DFT results

Pd2SbSn4 in R-3m, #166, Ag replacing Pd (Ag_Pd), 1 in 8; PET-OMat-S (machine-learned potential); substitution energy 1.1 eV
Ir7Co in Fm-3m, Cu substituting for Co, 1 in 4; hybrid DFT (HSE06); substitution energy 1.1 eV
Fe2MnNi7Pd2 in P-4m2, #115, Au replacing Pd (Au_Pd), 1 in 8; PET-OMat-S (machine-learned potential); substitution energy 0.3 eV
Heusler AlCo2Ti in Fm-3m, #225, Ta replacing Co (Ta_Co), 1 in 16; DFT (PBEsol); substitution energy 2.7 eV